| Compound | Symmetry | Case | Theory | Remark | Result |
|---|---|---|---|---|---|
| triclinic Ga6AlSb7 | P1 | neutral gallium vacancy (V_{Ga}) (site 4 of 6), 28-atom supercell, referenced to the pure elements | GGA-PBEsol | - | formation energy 2.02 eV |
| Sr2Cu | I4/mmm | (100) surface, 9.5 Å film | rev-vdW-DF2 | doubtful: it includes the strain energy of another functional's geometry | surface energy 0.67 J/m² |
| InGa7N8 | Pm | Mg substituting for Ga (site 2 of 7), 1 in 14 | GGA-PBEsol | - | substitution energy 1.08 eV |
| tetragonal HfRh2Co | P4/mmm | - | rMS-RPBEl | - | density of states within about 0.4 eV of the Fermi level 0.737 states/eV per atom; spin polarisation near the Fermi level -23.96 %; largest spin moment on one atom 2.006 μB |
| CaLa2Te3 | - | (10-10) slab, approx. thickness: 12 Å, orientation: {211} (parent cubic basis) | HISS | - | theoretical band gap 0.00 eV |
| orthorhombic RuNiGaAl | Pmmm | neutral antisite ruthenium on the nickel sublattice (Ru_{Ni}), 32-atom supercell, referenced to the pure elements | GGA-PBEsol | - | formation energy 0.04 eV |
| CuZnGaSe3 | Cm | (010) surface, 7.9 Å film | HSE | - | ionization energy 5.87 eV |
| Pd7InBi2Te2 | I4/mmm | neutral Pd vacancy (10-fold site), 24-atom cell, from the pure elements | BEEF-vdW | doubtful: it includes the strain energy of another functional's geometry | formation energy 0.69 eV |
| orthorhombic FeCoPt | Cmcm | - | GGA-PBEsol | - | magnetic moment 1.62 μB per atom |
| rhombohedral BaRhPd2Ga4(11-20) | R-3m | 8.5 Å thick film | HSE | doubtful: it includes the strain energy of another functional's geometry | surface energy 0.87 J/m² |
| orthorhombic BaTa6O16 | Amm2 | sulfur at the oxygen position (S_{O}) (site 4 of 10), 1 out of 32 | HSE | - | theoretical widest gap near the Fermi level 2.964 eV; theoretical gap between filled and empty levels 2.964 eV |
| tetragonal SrAgBi(001) | P4/nmm | 15.0 Å thick film | PET-OMAD-S (machine-learned potential) | - | surface energy 0.24 J/m² |
| GaAl4PAs4 | Imm2 | - | HSE12s+SOC | doubtful | electron effective mass 0.32 electron masses |
| Rb2MgMnF6 | P4/mmm | Ca substituting for Mg, 1 in 4 | optB88-vdW | not the ground state; doubtful: it includes the strain energy of another functional's geometry | substitution energy -1.04 eV |
| orthorhombic PtZn3 | Pmmn | - | GGA-PBEsol | - | formation energy -0.38 eV per atom |
| Mg6ZnGa | I4/mmm | Tl substituting for Ga, 1 in 5 | optB88-vdW | doubtful | density of states within about 0.4 eV of the Fermi level 0.358 states/eV per atom |
| orthorhombic W2Se3Te | Pmm2 | bismuth at the tungsten position (Bi_{W}) (site 1 of 4), 1 out of 8 | HISS | - | theoretical gap between filled and empty levels 0.000 eV; net spin moment of the cell 1 μB; largest spin moment on one atom 0.540 μB |
| trigonal Ti6In2N(10-10) | P-3m1 | 20.4 Å thick film | PET-OMat-S (machine-learned potential) | - | surface energy 1.45 J/m² |
| orthorhombic YCoGe2(100) | Cmcm | 6.1 Å thick film | r²SCAN | - | work function 4.14 eV |
| tetragonal MgAg2TiS4 | I-4 | bromine at the sulfur position (Br_{S}), 1 out of 16 | GGA-PBEsol | - | substitution energy 0.51 eV |
| MgPd6Ga8 | - | (10-11) film, about 12 Å thick (on the ordered crystal's own axes), with In for the outermost Ga | LDA | - | density of states within about 0.2 eV of the Fermi level 0.304 states/eV per atom |
| rhombohedral La2Y3 | R-3m | - | GGA-PBEsol | - | elastic constant C33 77.37 GPa; elastic constant C44 22.69 GPa; Poisson's ratio (Hill average) 0.229; longitudinal speed of sound in a polycrystal 3.508 km/s; transverse speed of sound in a polycrystal 2.079 km/s; elastic Debye temperature 215.6 K |
| tetragonal Sr4MgZn3 | I4/mmm | - | GGA-PBEsol | - | volume 29.6 Å³ per atom |
| orthorhombic Sr5Ga2Sb | Fmmm | neutral strontium vacancy (V_{Sr}) (14-fold site), 32-atom simulation cell | GGA-PBEsol | - | density of states within about 0.4 eV of the Fermi level 0.832 states/eV per atom |